formula, symmetry, system, functional, remark, result
TaN, "P-62m, hexagonal", "C interstitial defect, another low site, C takes a site of N and pushes that atom out, C next to 5 Ta, host N displaced off the lattice sites, 0.02 Å from the nearest ideal N site, displaced host atom 3.9 Å away", r²SCAN, -, "C vibrational energy ħω (lowest of three modes, frozen host lattice) 86 meV; C LVM energy (middle of 3 modes, fixed host) 86 meV; highest vibrational mode energy ħω of C (host atoms fixed) 93 meV"
α-AlF3(01-12) at its sixfold-coordinated site, -, "reaction Al(Me2amd)3* → Al vacancy + Al(Me2amd)3(g) (Me2amd = N,N'-dimethylacetamidinate) at a top Al atom (originally bonded to 6 F), in-plane supercell area: 1.92 nm2", ωB97M-V//r2SCAN+rVV10, not checked against measurements; a state may be metastable, etch product desorption energy 4.65 eV
RhAl, Pm-3m, "Rh migration by the vacancy mechanism, self-diffusion, rich limits set by the pure elements or spontaneous vacancies, ignoring other compounds", RPBE on r2SCAN geometries, the same calculation in r2SCAN missed its lab check; diffusion in real samples may be far faster, "E_a for diffusion, equilibrium c_v, Rh-rich 4.75 eV; E_a for diffusion, equilibrium c_v, Al-rich 3.17 eV"
gaseous SiF2(OEt), -, name: ethoxodifluorosilicon, binary-encounter-Bethe (BEB) theory on G0W0 levels//ωB97X-D3(BJ), not checked against measurements, position of the maximum in the electron ionisation cross-section 90 eV
Dy2O3, Ia-3, interstitial Ar, DD-RSH-CAM, the carriers may be the host's own; a lower state may be missing; the host's gap may be too wide; this method missed its lab check; 4f levels left out, acceptor ionization energy (0/1−) 6.21 eV; (0/1−) charge transition level below the CBM 0.51 eV
hexagonal GaN, -, "Zn-Zn pair (Zn_{Ga}–Zn_{Ga}), charge -1, spin 1/2, about Cs symmetry, nucleus: N with 3 Ga at 1.92 to 1.93 Å and 1 Zn at 2.02 Å, 3.21 Å from the atom with the most spin, mean of 2 alike", r2SCAN on HSE06 geometries, in a test radical the isotropic part was over 25% off the all-electron value, isotropic part of the nitrogen-14 hyperfine tensor 10.8 MHz; axial part b of the ¹⁴N hyperfine interaction (A∥ = a_iso + 2b) 5.49 MHz
CoSi2, Fm-3m, "cleavage through a sheet of F on Si sites in the (111) plane, fluorite-type structure, 2.05 F per nm² or 1 per 4 primitive cells of the plane, neutral cell, cut between atomic planes 1.53 Å apart, with Si outermost on both sides, with F on the relaxed surface after cleaving", r²SCAN, -, work function φ (of the face with F) 5.14 eV
"near-interface Ga dangling bond backed by three As, Al2O3 on In0.5Ga0.5As(110)", -, "1.2 Å into the In0.5Ga0.5As from interface 1, the upper (110) face of In0.5Ga0.5As against Al2O3, total charge +1, reaction: Ga-H + H on an anion → bare Ga + H2", r²SCAN, "one path at one site in one model; an end point may not be fully relaxed; the products have a lower arrangement; only H's modes are counted, with one too many at the saddle; not checked against measurements", "zero-point energy of the transition state minus that of the reactant state, with hydrogen -0.099 eV; zero-point energy contribution to the forward reaction barrier for deuterium -0.070 eV; zero-point energy correction to the reverse barrier for hydrogen -0.017 eV; zero-point vibrational energy correction to the reverse activation barrier, deuterium isotope -0.012 eV; zero-point energy of the products minus that of the reactants, with hydrogen -0.082 eV; ZPE correction to the reaction energy (D) -0.058 eV"
CH3CHI adsorbed on Rh(111) already carrying 3.0 CH2CHCH2 adsorbates per square nanometre, -, periodic surface cell of 1.01 square nanometres, RPBE//rev-vdW-DF2, "the same calculation in rev-vdW-DF2 missed its lab check on clean surfaces; the layer rearranges into a higher form than its reference, and a lower one may exist; an adsorbed state may be short-lived", "ΔE_f (vs. CH4(g), HI(g), H2(g)) 3.23 eV"
Y2O3 (amorphous), -, "reaction Y-O + NH3 → Y-NH2 + H-O of one molecule with one Y-O bond, local geometry of one bond selected for a low transition state: length 2.19 Å, Y–O–Y angles involving it 113° and 124°, 6 O nearest neighbours at the attacked Y, 3 Y at the leaving O", transition-state theory on r2SCAN+rVV10, not checked against measurements; a learned potential made the glass; other bonds change too; may be several orders of magnitude too high; the search is unsure in glasses with a metal; the attacked bond doesn't fully break; includes a lasting rearrangement of the glass; no tunnelling or back reaction, log10(r/s⁻¹) for the per-bond rate r at 25 °C and an equilibrium gas pressure of 1 bar 7.6
reaction Ni(CH2CHCH2)Cp(g) + 13 AlH(CH3)2(g) → NiAl3(s) + Al(CH2CHCH2)(CH3)2(g) + AlCp(g) + 8 Al(CH3)3(g) + 13/2 H2(g), -, -, rev-vdW-DF2, "this method missed its lab check, putting depositions too far uphill", "electronic energy change of the reaction, ΔE -7.35 eV; free energy change of the reaction at 200 °C, 1 bar of each gas -7.26 eV; free energy change of the reaction at 300 °C, 1 bar of each gas -7.30 eV; free energy change of the reaction at 400 °C, 1 bar of each gas -7.34 eV"
GB diffusion of N in the Σ5 (210)[001] symmetric tilt GB of fcc Cu, -, -, PBEsol, the same calculation in r2SCAN missed its lab check, "segregation energy from the Cu lattice interior, most stable bulk site as reference (negative = stable segregation) -0.75 eV"